WC predicts that ScHf2As (Cmcm) (remark: doubtful: it includes the strain energy of another functional's geometry) has a formation energy of -0.66 eV/atom.
PBEsol predicts that NbIrCu4 (F-43m) has a formation energy of -0.14 eV/atom.
r2SCAN predicts that V2MoSn (Ama2) has a formation energy of -0.12 eV/atom.
r²SCAN+rVV10 predicts that VMo2PtSe8 (P2/m) has a formation energy of -0.51 eV/atom.
r2SCAN gives double perovskite barium zinc tungstate a formation energy of -2.73 eV/atom.
RPA@r²SCAN predicts that ZnWN2 (P63/mmc) has a formation energy of -0.37 eV/atom.
PBEsol predicts that Pb3Ge3Si2 (R3m) has a formation energy of 0.25 eV/atom.
r²SCAN+SOC predicts that C2H6Cd (P21/c) (remark: doubtful: it includes the strain energy of another functional's geometry) has a formation energy of -0.05 eV/atom.
vdW-DF predicts that V2Ru (P-3m1) (remark: doubtful: it includes the strain energy of another functional's geometry) has a formation energy of -0.29 eV/atom.
r2SCAN gives SiW2AlC2 (P63/mmc) a formation energy of 0.19 eV/atom.
PBEsol gives Ag2CuAl2 (I4mm) a formation energy of -0.08 eV/atom.
LAK gives Ba2CaMoO6 (C2/m) (remark: doubtful: it includes the strain energy of another functional's geometry) a formation energy of -3.01 eV/atom.
HSE06 gives Nb3CoBi (P21/m) a formation energy of 0.12 eV/atom.
HSE06 gives CaSc2SiO6 (Cc) a formation energy of -3.35 eV/atom.
PET-MAD-S 1.6 (machine-learned potential) gives Pb3Sn2HgTe6 (C2/m) a formation energy of -0.36 eV/atom.
LDA predicts that BaGe6 (Cmcm) (remark: doubtful: it includes the strain energy of another functional's geometry) has a formation energy of -0.24 eV/atom.
PBEsol predicts that Hg3ZrSe2Br6 (P21/c) has a formation energy of -0.90 eV/atom.
r2SCAN gives HfZr7C4As (R3m) a formation energy of -0.87 eV/atom.
r²SCAN-L predicts that TiAu2Ga (P4/mmm) (remark: doubtful: it includes the strain energy of another functional's geometry) has a formation energy of -0.24 eV/atom.
AM05 gives Y2Hf3NbRh6 (I4mm) (remark: doubtful: it includes the strain energy of another functional's geometry) a formation energy of -0.71 eV/atom.
SCAN predicts that BaIrPb (P4/nmm) (remark: doubtful: it includes the strain energy of another functional's geometry) has a formation energy of -0.24 eV/atom.
MACE-MPA-0 (machine-learned potential) gives Ti4Ru3Al (Pmmm) a formation energy of -0.64 eV/atom.
HSE06 gives Ti6NbAl5 (Cmmm) a formation energy of -0.37 eV/atom.
PBEsol gives RbNbBr3 (P63/mmc) a formation energy of -1.22 eV/atom.
PBEsol gives ordered PbSe0.8Te0.2 (I4/m) a formation energy of -0.49 eV/atom.
MACE-MPA-0 (machine-learned potential) gives Zr3Ni (Pm-3n) a formation energy of -0.05 eV/atom.
r2SCAN predicts that CdHg2ZnTe4 (R3m) has a formation energy of -0.17 eV/atom.
PET-OMAD-S (machine-learned potential) predicts that Ga7N3P3As (Imm2) has a formation energy of -0.28 eV/atom.
HSE06 gives FePd3Ag (Cmcm) a formation energy of -0.23 eV/atom.
MACE-MPA-0 (machine-learned potential) predicts that Ti4GaC2Se (P-6m2) has a formation energy of -0.92 eV/atom.
PET-OMat-S (machine-learned potential) gives CaPtAs2 (Cmcm) a formation energy of -0.75 eV/atom.
MACE-MPA-0 (machine-learned potential) predicts that ordered Ti4Mo0.5W0.5Rh3 (I4/mmm) has a formation energy of -0.62 eV/atom.